DFT results

DFT (PBEsol) gives LaNiAgGa [R3m] (on the lattice of LaNiCuGa) a lowest optical phonon at the zone centre (negative if imaginary) of 96.89 cm⁻¹. N12 gives SrCa5O6 [C2/m, No. 12] (ε_biax = -1.5% in the (001) plane) a calculated smallest direct gap of 3.799 eV. DFT (PBEsol) gives B5N3P2 [Imm2] a volume of 7.9 Å³ per atom. DFT (PBEsol) gives Ru2O3 [R-3c, No. 167] a volume of 10.3 Å³ per atom. DFT (LDA) predicts that SiSn [P63mc] (-1.5% biaxial strain in the (0001) plane) has an energy relative to the unstrained cell of 6.030 meV/atom and a mean in-plane stress, positive in tension of -2.541 GPa. BEEF-vdW gives RbKBr2 [R-3m, No. 166] a volume of 41.6 Å³ per atom. HISS predicts that NaRuF6 [R-3, No. 148] (remark: doubtful: it relaxed to a cell whose proportions differ from the given one's by over 8%) has a calculated band gap of 4.96 eV. DFT (PBEsol) predicts that BaCd2S3 [Immm, No. 71] (at the lattice parameters of BaSr2S3) has a calculated band gap of 0.48 eV.